formula  system  functional  remark  result
alpha-quartz SiO₂(0001) bearing 9.7 geminal silanol groups per square nanometer  N atom (in C11H25HfN3; bonded to H, 2 C and Hf; donating an H bond to O; N-C 1.47 to 1.48 Å, N-Hf 2.39 Å) of reacted HfCp(NMe2)3 (turned into C11H25HfN3 (with H2 from the slab, on O)), θ = 0.70 nm⁻²  r2SCAN ΔSCF on r2SCAN+rVV10 geometries  its lab check passed, but had no case like this; other products may be lower  core-level N 1s binding energy (from the vacuum level of the adsorbate-free surface, calibrated to one measured line) 406.12 eV
β-Si₃N₄(0001) surface with 6.0 NH₂ and 6.0 NH groups per nm²  surface N atom (bonded to 2 H and Si, and to Hf of the adsorbate; donating 2 H bonds to N; level with the adsorbate-free surface's top heavy atom) beside intact adsorbed HfBr4, θ = 0.67 nm⁻²  HSE06 ΔSCF on r2SCAN+rVV10 geometries  its lab check passed, but had no case like this  core-level N 1s binding energy (from the vacuum level of the adsorbate-free surface, calibrated to one measured line) 402.88 eV; core-level N 1s binding-energy shift (relative to the substrate's own line) 2.44 eV